Computed values

We ran DFT-HSE06 on monoclinic Ba2PbNpO6 (C2/m) and found that its calculated band gap is 2.98 eV. We ran DFT-r2SCAN on monoclinic NaAgUS3 (P21/m) and found that its net magnetic moment is 0.33 μB per atom. We ran r2SCAN+U on orthorhombic SrZnNi2F8 (Cmmm) and found that its energy above hull is 87 meV/atom and its density is 4.47 g/cm³. We ran DFT-r2SCAN on monoclinic SrTcN3 (C2/c) and found that its calculated band gap is 1.91 eV.